Computed values

crystal; symmetry; functional; mean atomic volume [A^3/atom]
PdNi3; C2/m, monoclinic; PET-OMat-S (machine-learned potential); 12.0
Sc2NiAg; P4/mmm, tetragonal; DFT (PBEsol); 17.3
Ga2GeO5; C2/c, monoclinic; MACE-MPA-0 (machine-learned potential); 11.4
RhAsTe; P2_1/c, monoclinic; DFT (r2SCAN); 20.6